1. RbLiPuBr5 (space group C2/c): r2SCAN+rVV10 shifted to the HSE06 gap refractive index at 589 nm nearly normal to the ab plane 1.71, refractive index for 589 nm light polarised at an angle of 7° to the a-axis 1.71, n (E ∥ b, λ = 589 nm) 1.72
2. YRhTeO6 (space group P-31c): r2SCAN shifted to the HSE06 gap refractive index perpendicular to the c axis at 589 nm 2.16, index of refraction along c at a wavelength of 589 nm 1.99